First-principles data

When C12H10Cl2HgN2O4 (P-1) (at 2 GPa) is calculated with HSE06+D3, the distance from N to its farthest first-shell neighbor is 1.332 Å and the volume change is -10.49 %. We ran HSE06 on monoclinic Al$_{8}$N$_{4}$AsP$_{3}$ (Cm, No. 8) (+1.5% uniaxial strain along [010]) and found that its distance from N to its farthest first-shell neighbor is 2.045 Å and its average strain perpendicular to the loading direction is -0.252 %.